Computed values

[PBE+D3] zinc-blende AlP (space group F-43m), +1.2% biaxial strain in the (001) plane: energy relative to the unstrained structure = 2.344 meV per atom, mean biaxial stress (tension positive) = 1.502 GPa
[PBE] β-cobalt aluminide: near-Fermi-level density of states (DOS, window half-width ≈ 0.2 eV) = 0.429 states/eV per atom
[PET-OMat-S (machine-learned potential)] GaIn2As2Sb (space group I-4m2): E_form = -0.18 eV per atom
[PBEsol] rock-salt ScSb (space group Fm-3m), -1% biaxial strain in the (110) plane: wavenumber of the lowest-lying optical phonon at the Brillouin zone centre (negative if imaginary) = 220.4 1/cm, λe-ph = 0.116, mean free path le of conduction electrons at room temperature = 25.79 nm
[PET-MAD-S 1.6 (machine-learned potential)] merenskyite (palladium ditelluride), under biaxial strain of +2.4% in the (0001) plane (remark: without LO-TO splitting): highest-frequency Γ mode without LO–TO splitting = 170 1/cm
[PBEsol] ordered Cs₀.₂₅K₀.₇₅Cl (space group Pm3̄m): E_form = -1.96 eV per atom
[vdW-DF2] NbMo (space group Pm3̄m), m/n superlattice, m = 1, n = 1: cell volume per atom = 17.9 Å³/atom
[PET-OMAD-S (machine-learned potential)] ordered K₀.₂₅Na₀.₇₅F (space group Pm3̄m): transverse acoustic velocity vT in polycrystalline form = 3.110 km/s, Debye temperature ΘD from the average sound velocity = 421.2 K